Calculated properties

## magnesium selenide (MgSe) (P63mc)
DFT-LDA results
volume: 25 Å³/atom

## Sc3InAlN5 (Cm)
DFT (PBEsol) results
hole mass (harmonic mean over directions): 0.615 m_e